Calculated properties

Calculations on Co23B6 [Fm-3m] with r²SCAN yield a compression modulus of 232 GPa.
With r²SCAN, we obtain for Hf5ZrTi3 [P6_3/mcm] a compression modulus of 98 GPa.
Calculations on YPaC3 [P4/mmm] with r²SCAN yield a compression modulus of 146 GPa.
Calculations on Zr9O10 [C2] with r²SCAN yield a compression modulus of 211 GPa.
With r2SCAN+rVV10, we obtain for cinnabar-type HgTe a compression modulus of 27 GPa. In experiments on HgTe (zincblende, F-43m), the bulk modulus is 42.3 GPa.
With r²SCAN, we obtain for Mg2Ir2B [Immm] a compression modulus of 149 GPa.
With r2SCAN+rVV10, we obtain for Cd9O2S7 [P2_1] a compression modulus of 71 GPa.
With r²SCAN, we obtain for Na2AlSi3ON5 [P2_1] a compression modulus of 177 GPa.
Calculations on YNi2Si2 [P4/nmm] with r²SCAN yield a compression modulus of 150 GPa.
With r²SCAN, we obtain for τ-Co20Al3B6 a compression modulus of 219 GPa.
Calculations on K3Mo4O12 [Im-3m] with r²SCAN yield a compression modulus of 215 GPa.
With r²SCAN, we obtain for Ti5SnN2 [Cmmm] a compression modulus of 168 GPa.